Calculated properties

1. Al(CH3)2Cl adsorbed on Al/Sc-terminated Al3Sc(111) precovered with 16.4 Al per nm², 1.16 nm² cell: rev-vdW-DF2 (remark: the surface itself rearranges; an adsorbed state may be short-lived) minimum Al-Al bond length between adsorbate and surface 2.67 Å, smallest bond length between Cl of the adsorbate and Al of the surface 2.28 Å, Al–C bond distance in the adsorbate 1.97 Å, Al–Cl bond distance in the adsorbate 2.43 Å
2. Ir(111) with no preadsorbed species, band of the antisymmetric C-H stretch of CH3 bonded to Si (6 modes per cell) at the reacting site after the step SiHMe3 → SiMe3* + H*, lateral cell size 1.0 nm²: r2SCAN+rVV10 (remark: such values missed their lab check in r2SCAN+rVV10; the product may have lower forms) minimum harmonic wavenumber among the band's modes 3056 cm⁻¹, ω_harm (highest mode of the band) 3072 cm⁻¹
3. 4H-SiC, pair made of an Al-on-Si substitution and a Sc-on-Si substitution, 4H polytype, charge -1, spin 1/2, on the hexagonal site of Si and the quasi-cubic site of Si, about Cs symmetry, nucleus: Al with 4 C at 1.95 to 1.99 Å, part of the defect, 1.99 Å from the atom with the most spin: HSE06 (remark: the isotropic part lacks core polarization) ²⁷Al isotropic hyperfine coupling constant -24.9 MHz, ²⁷Al anisotropic hyperfine constant b (A∥ = a + 2b) 2.16 MHz
4. tetragonal ZrO2:S (P42/nmc), 1.56% anion-site substitution, variable-cell relaxation to zero stress, Zr32O63S supercell: LDA (remark: the same calculation in r2SCAN+rVV10 missed its lab check; functionals disagree widely) tr(ε^S)/3 (static, relative) 45.5, smallest principal static relative permittivity, strain-clamped 20.9, middle eigenvalue of the static dielectric tensor at fixed strain 54.1, largest principal static relative permittivity ε^S 61.6
5. Nb (space group Im-3m, No. 229), randomly placed interstitial F atoms, c = 6.0/100 per lattice site: PBEsol typical dNN(F–F) 4.14 Å, typical nearest-neighbor distance from F to Nb 2.08 Å, typical dNN(Nb–Nb) 2.76 Å
6. Br:CdS in the wurtzite (P6₃mc) structure at [Br] = 5.5×10²⁰ cm⁻³, i.e. 2.78% of the S sites, periodically repeated neutral impurity, at the pure host's r2SCAN+rVV10 lattice constants, SOC not included: HSE06 on r2SCAN geometries (remark: this method missed its lab check) c-axis optical effective mass of the undoped host at the same electron density in the rigid-band approximation 0.338 mₑ, m_opt,⊥c (undoped host, RBA, matched electron concentration) 0.370 mₑ
7. the gas-phase dissociative ionization e⁻ + Ta(NMe2)2 → Ta(NMe2) + NMe2⁺ (rearranged) + 2 e⁻: CCSD(T)//ωB97X-D3(BJ) (remark: not checked against measurements) thermochemical threshold at 0 K 9.75 eV
8. the gas-phase ligand exchange PtH(CH3)(cod) + SiH4 → PtH2(cod) + SiH3CH3, cod: 1,5-cyclooctadiene: r2SCAN-D4//ωB97X-D3(BJ) (remark: not checked against measurements) enthalpy of the singlet transition state for step 2 of 2 relative to the separated reactants at 298 K 76.3 kJ/mol
9. N diffusion along the Σ3 (110) twist grain boundary in bcc Mo: PBEsol (remark: the same calculation in r2SCAN missed its lab check) Q ∥ [1-12] (incl. any defect formation) 1.69 eV, Q ∥ [1-1-1] (incl. any defect formation) 1.68 eV, change in diffusion activation energy from bulk to boundary (direction of lowest activation energy) 0.89 eV, segregation-corrected activation energy difference, Qgb + E_seg − Q_bulk (easiest direction) -0.46 eV
10. gaseous Sc(CH3NC(CH2)NCH3)(Me-amd)2, Me-amd: N,N'-dimethylacetamidinate: ωB97X-D3(BJ) μ 0.16 D
11. CH3CH2I* → C2H5* + I* on Ru(0001) precovered with 2.9 PF3/nm², simulation cell of 1.02 nm² in the surface plane: RPBE//rev-vdW-DF2 activation energy from the adsorbed reactant 0.79 eV, reverse activation energy relative to the separately adsorbed products 1.99 eV, ΔETS relative to the clean surface (gas-phase reference for both) 0.71 eV
12. baddeleyite-type HfO2, pair made of a Ba-on-Hf substitution and an O vacancy, ground-state structure at each charge state q: r2SCAN (remark: not checked against measurements) relaxation volume in charge state -1 with the Fermi level at the valence band maximum 10.8 Å³, ΔV_rel (q = -1, EF = EC) 9.9 Å³
13. aqueous cleavage of the Si-N bond of Si(SiH3)3-NHSiH3 (a cluster model of silicon-rich nitride) by water (helped by H3PO4), extra explicit H2O: 3, etchant: 1 mol/L, pathway: direct, no adduct: ωB97M-V/C-PCM//B3LYP-D4 (remark: this method missed its lab check) ΔG(separated reactants → reactant complex) at 25 °C 40.6 kJ/mol, transition-state free energy relative to infinitely separated reactants at 25 °C (Si–O bond forms as Si–N bond breaks, with H transfer) 42.1 kJ/mol, free energy of the product complex with respect to the isolated reactants at 25 °C -8.5 kJ/mol
14. cubic SrTiO3 (space group Pm-3m), Rh on Sr's site: r2SCAN with HSE06 band edges (remark: less sure for a partly filled d or f shell; the host's gap is unsure) transition level ε(3+/2+) measured from the VBM 0.70 eV, transition level ε(3+/2+) measured down from the CBM 2.63 eV, transition level ε(2+/+) measured from the VBM 0.97 eV, transition level ε(2+/+) measured down from the CBM 2.36 eV
15. amorphous InGaO_x (In/Ga = 1/5), Ga atom (bonded to 4 O; 3.91 Å from the defect) at an O vacancy holding one H (charge +1; as H on metal; the missing O was bonded to 1 In and 2 Ga; nearest metals Ga at 1.7 Å, Ga at 1.8 Å, In at 2.6 Å, Ga at 3.3 Å and In at 3.7 Å): r2SCAN (remark: not checked against measurements; a learned potential made the glass; without the cell's charged background, about 0.2 eV higher per unit of positive charge; with the core hole its sign may differ) initial-state Ga 1s core-level shift (CLS) from the mean Ga binding energy in the defect-free film 0.40 eV, Ga 1s binding energy shift in the initial-state approximation, relative to the same atom without the defect 0.23 eV
16. alpha-Al2O3, vanadium-on-Al substitution, 0 charge state, S = 1, near-C3 symmetry: PBEsol on HSE06 geometries total spin population on the Al atoms 0.03 electrons, total spin population on the O atoms 0.18 electrons, total spin population on the V atoms 1.78 electrons
17. bare Ge(100), with buckled dimers (p(2×2)), surface Ge atom (bonded to 3 Ge, and to Ti of the adsorbate; 0.4 Å below the adsorbate-free surface's top heavy atom) beside the adsorbed product of the step TiCl4 → TiCl3* + Cl*, coverage 0.78 per nm²: PBEsol ΔSCF on r2SCAN+rVV10 geometries (remark: its lab check passed, but had no case like this; a 3p hole stands in for the 3d one; the product may have lower forms) Ge 3d5/2 core ionization energy (relative to the vacuum level of the surface with no adsorbate, calibrated using one experimental peak) 33.60 eV, EB(Ge 3d5/2) − EB(substrate Ge 3d5/2) -0.22 eV
18. SiH2Cl2* → SiHCl2* + H* step on RhSi(011) with Si termination, MnP prototype, axes b < a < c, and 8.8 Cl per nm² preadsorbed, simulation cell of 1.58 nm² in the surface plane: optB88-vdW//rev-vdW-DF2 (remark: the same calculation in rev-vdW-DF2 missed its lab check on clean surfaces' barriers; the layer rearranges into a higher form than its reference, and a lower one may exist; an adsorbed state may be short-lived) reverse activation energy relative to the separately adsorbed products 1.02 eV
19. near-interface C_O plus F in an a-Al2O3/a-InGaZnO4 stack, 1.2 Å into the a-InGaZnO4 from interface 1: TASK (remark: one site in one model; a metastable level in HSE06; the glass itself may hold the carrier; includes a wider rearrangement of the stack; its depth differs with its charge; the same calculation in HSE06 missed its lab check) defect level (0/-1) above EV of a-InGaZnO4 2.39 eV
20. Q³ α-cristobalite SiO2(101) surface (4.9 SiOH nm⁻²), loss peak (mostly the O-H stretch of OH bonded to Si) in the infrared difference spectrum (after less before, reacting groups only, field normal to the surface, 20 cm-1 line width) of the step O-Hf(C5H5)(OH)2* + H2O → O-Hf(OH)3* + CpH (earlier: HfCp(NMe2)3 binds at O-H and loses NMe2 as HNMe2, then H2O replaces the grafted group's NMe2 with OH, releasing HNMe2 (twice)), lateral cell size 1.6 nm²: r2SCAN+rVV10 (remark: not checked against measurements; the product may have lower forms) loss of infrared intensity per cell, expressed as that of a single line of equal height 4.9 km/mol
21. zircon-type ZrSiO4, pair made of a La-on-Zr substitution and a La-on-Zr substitution, charge -1, spin 1/2, about Cs symmetry, nucleus: Zr with 8 O at 2.08 to 2.32 Å, 4.53 Å from the atom with the most spin: HSE06 (remark: the isotropic part is numerically unsure by about 3 MHz; the isotropic part lacks core polarization) a_iso(⁹¹Zr) -2.28 MHz
22. Si dangling bond (backed by two Si and one O) with added F near the interface of HfO2/SiO2 on Si(001) (model 2), depth 0.6 Å in the Si, upper (001) face against SiO2, interface 1: r2SCAN (remark: one site in one model; the site was built around H, so may be tight; a lower structure may be missing; not checked against measurements) fluorine binding energy at εF = ε_VBM(Si), taking interstitial F at a depth of 6.6 Å in Si as the reference (positive when binding is favourable) 3.12 eV, Eb (relative to F_i at 6.6 Å depth in Si, EF = EV + Eg/2 of Si, positive if bound) 3.49 eV, binding energy Eb vs. F_i located 6.6 Å into the Si (EF at the Si CBM, positive = bound) 3.61 eV
23. Ti2CN (space group I41/amd, No. 141), Re-on-Ti substitution, alloy with ordered site occupancies: RPBE on r2SCAN geometries (remark: not checked against measurements) Re impurity formation energy, referenced to bulk Re and bulk Ti 3.32 eV
24. threefold-coordinated Ge atom bonded to two Ge and one O, close to the GeO2/Ge(001) interface, 0.9 Å into the Ge from interface 1, total charge 0, reaction: among the atoms of Ge-Cl + H2O, a step that breaks Ge-Cl and O-H and forms Ge-O, Ge-Cl, Ge-O and O-H: RPBE + transition-state theory with a kT/h prefactor (remark: one path at one site in one model; a more direct path may be much lower; may include a change elsewhere in the stack; more than one step, with one saddle converged; not checked against measurements) base-10 logarithm of the zero-point-corrected forward rate in s⁻¹ at 125 °C 5.6, base-10 logarithm of the zero-point-corrected forward rate in s⁻¹ at 400 °C 8.8, log10 kr (s⁻¹, ZPE-corrected, T = 125 °C) 2.5, log10 kr (s⁻¹, ZPE-corrected, T = 400 °C) 7.0